Simulation summary

[r2SCAN+rVV10] a free-standing (011) film of 8 cation layers cut from polar orthorhombic (Pca21) Hf0.5Zr0.5O2, polar axis c, Hf and Zr in alternate planes, 1×2 cell, with 3 × (F⁻ added on the positive face and O replaced by F on the negative face) per 75 Å² cell (remark: not checked against measurements): mean bond length of O bound to 3 cations (at the polarization's negative face) = 2.10 Å, mean Bader charge of O bound to 3 cations (at the polarization's negative face) = -1.31 e
[ωB97M-V//ωB97X-D3(BJ)] gas-phase reaction Zr(N(CH3)2)4 + cyclo[OSiH2OSiH2] → Zr(OSiH2OSiH2N(CH3)2)(N(CH3)2)3, second reactant: a molecular model of a siloxane ring of two Si; surface modeled: silica (remark: not checked against measurements; the new group bends back onto the metal, which a surface may not allow): reaction enthalpy at 298 K = -203.7 kJ/mol, Gibbs energy of reaction at 100 °C and 1 bar = -133.2 kJ/mol, Gibbs energy of reaction at 200 °C and 1 bar = -114.7 kJ/mol, Gibbs energy of reaction at 300 °C and 1 bar = -96.5 kJ/mol, Gibbs energy of reaction at 400 °C and 1 bar = -78.6 kJ/mol